{"formula": "SrCaMg4Al4N8", "sg": "P1", "case": "+2.25% biaxial strain in the (001) plane, other dimensions held", "xc": "SevenNet-l3i5+D3(BJ) (machine-learned potential)", "energy relative to the unstrained structure [meV/atom]": 10.61, "mean in-plane normal stress in the tension-positive convention [GPa]": 5.975}
{"formula": "V2MoSn", "sg": "Ama2", "case": "biaxially strained by +0.75% in the (010) plane", "xc": "PET-OMat-S (machine-learned potential)", "energy relative to the unstrained structure [meV/atom]": 1.301, "mean in-plane normal stress in the tension-positive convention [GPa]": 1.838}
{"formula": "hafnium trisulfide (HfS3)", "sg": "Cmcm", "case": "biaxially strained by +2% in the (010) plane", "xc": "rev-vdW-DF2", "energy relative to the unstrained structure [meV/atom]": 7.123, "mean in-plane normal stress in the tension-positive convention [GPa]": 2.800}
{"formula": "B20 manganese monogermanide", "case": "biaxially strained by +1% in the (111) plane", "xc": "SevenNet-0 (machine-learned potential)", "energy relative to the unstrained structure [meV/atom]": 1.431, "mean in-plane normal stress in the tension-positive convention [GPa]": 1.648}
{"formula": "WInO4", "sg": "P-3m1", "case": "biaxially strained by -3% in the (10-10) plane", "xc": "PBEsol", "energy relative to the unstrained structure [meV/atom]": 6.909, "mean in-plane normal stress in the tension-positive convention [GPa]": -1.864}
{"formula": "Zn4S2SeTe", "sg": "Pm", "case": "biaxially strained by -0.8% in the (001) plane", "xc": "PET-OMAD-S (machine-learned potential)", "energy relative to the unstrained structure [meV/atom]": 1.053, "mean in-plane normal stress in the tension-positive convention [GPa]": -0.959}
{"formula": "Mn6Te5S", "sg": "R3", "case": "-0.8% uniaxial strain along [11-20]", "xc": "PET-OMat-S (machine-learned potential)", "energy relative to the unstrained structure [meV/atom]": 0.207, "σ_uniaxial (tensile > 0) [GPa]": -0.377}
{"formula": "Pd3Bi2Se2", "sg": "C2/m", "case": "+0.75% uniaxial deformation along [001]", "xc": "PET-MAD-S 1.6 (machine-learned potential)", "energy relative to the unstrained structure [meV/atom]": 0.148, "σ_uniaxial (tensile > 0) [GPa]": 0.267}
{"formula": "Sb4S3Se2Te", "sg": "P3m1", "case": "-0.75% uniaxial deformation along [1-100]", "xc": "BEEF-vdW", "energy relative to the unstrained structure [meV/atom]": 0.307, "σ_uniaxial (tensile > 0) [GPa]": -0.444}
{"formula": "Hg3Zn2S5", "sg": "I-4m2", "case": "-0.5% uniaxial deformation along [001]", "xc": "PBEsol", "energy relative to the unstrained structure [meV/atom]": 0.066, "σ_uniaxial (tensile > 0) [GPa]": -0.177}
{"formula": "Sc4CoAg3", "sg": "P4/mmm", "case": "+1.2% uniaxial deformation along [001]", "xc": "PBEsol", "energy relative to the unstrained structure [meV/atom]": 0.281, "σ_uniaxial (tensile > 0) [GPa]": 0.580}
{"formula": "Hf4Nb4Mo", "sg": "I4/mmm", "case": "-2.4% uniaxial strain along [100]", "xc": "PET-OMAD-S (machine-learned potential)", "energy relative to the unstrained structure [meV/atom]": 3.009, "σ_uniaxial (tensile > 0) [GPa]": -2.041}
{"formula": "W2MoSe4Te2", "sg": "P3m1", "case": "+1.5% biaxial strain in the (0001) plane", "xc": "r²SCAN+D3(BJ)", "energy relative to the unstrained structure [meV/atom]": 6.186, "mean in-plane normal stress in the tension-positive convention [GPa]": 2.919}
{"formula": "strontium peroxide (SrO2)", "sg": "C2/c", "case": "+1.5% shear deformation between [010] and [001]", "xc": "vdW-DF-cx", "energy relative to the unstrained structure [meV/atom]": 0.330, "shear stress component [GPa]": 0.484}
{"formula": "Pd5PbAs", "sg": "P4/mmm", "case": "-2.4% biaxial strain in the (001) plane", "xc": "PET-MAD-S 1.6 (machine-learned potential)", "energy relative to the unstrained structure [meV/atom]": 12.60, "mean in-plane normal stress in the tension-positive convention [GPa]": -5.293}
{"formula": "Co3PtNi2", "sg": "I41/amd", "case": "+2.4% biaxial strain in the (001) plane", "xc": "EAM (force field)", "energy relative to the unstrained structure [meV/atom]": 5.188, "mean in-plane normal stress in the tension-positive convention [GPa]": 2.771}
{"formula": "LuNbSe4", "sg": "C2/c", "case": "+0.5% biaxial strain in the (001) plane", "xc": "r2SCAN", "energy relative to the unstrained structure [meV/atom]": 0.244, "mean in-plane normal stress in the tension-positive convention [GPa]": 0.438}
{"formula": "delta′-dititanium nitride", "sg": "I4_1/amd", "case": "biaxially strained by +0.75% in the (110) plane", "xc": "GFN1-xTB (tight binding)", "energy relative to the unstrained structure [meV/atom]": 1.326, "mean in-plane normal stress in the tension-positive convention [GPa]": 1.964}
{"formula": "D03 triiron silicide", "case": "-4.5% strain along the [111] axis, no transverse cell relaxation", "xc": "HSE06", "remark": "doubtful", "energy relative to the unstrained structure [meV/atom]": -30.20, "σ_uniaxial (tensile > 0) [GPa]": -11.48}
{"formula": "AgBC4PN3", "sg": "R3m", "case": "-1.2% uniaxial deformation along [11-20]", "xc": "PBEsol", "energy relative to the unstrained structure [meV/atom]": 0.104, "σ_uniaxial (tensile > 0) [GPa]": -0.164}
{"formula": "C14H14N4O4", "sg": "P-1", "case": "+3% biaxial strain in the (001) plane, other dimensions held", "xc": "r²SCAN+rVV10", "energy relative to the unstrained structure [meV/atom]": 2.857, "mean in-plane normal stress in the tension-positive convention [GPa]": 1.466}
{"formula": "PdSn3", "sg": "Pmmn", "case": "biaxially strained by +0.5% in the (001) plane", "xc": "PBEsol", "energy relative to the unstrained structure [meV/atom]": 0.200, "mean in-plane normal stress in the tension-positive convention [GPa]": 0.349}
{"formula": "TiPd2", "sg": "I4/mmm", "case": "-3% uniaxial strain along [100]", "xc": "MEAM (force field)", "energy relative to the unstrained structure [meV/atom]": 2.089, "σ_uniaxial (tensile > 0) [GPa]": -0.917}
{"formula": "Mn3AlB4", "sg": "Pmmm", "case": "biaxially strained by -1% in the (001) plane", "xc": "r²SCAN+rVV10", "remark": "doubtful", "energy relative to the unstrained structure [meV/atom]": 1.809, "mean in-plane normal stress in the tension-positive convention [GPa]": -3.609}